DFT results

1. MnHfSi2 (Pmn21, No. 31): GGA-PBEsol net magnetization 0.25 Bohr magnetons per atom
2. NiPtFe2 (I4/mmm, No. 139): MACE-MPA-0 (machine-learned potential) C44 106.1 GPa, ν_H 0.316, longitudinal sound speed in the polycrystalline material 4.949 km/s, aggregate shear-wave velocity V_S 2.566 km/s, elastic Debye temperature θ_D 365.5 K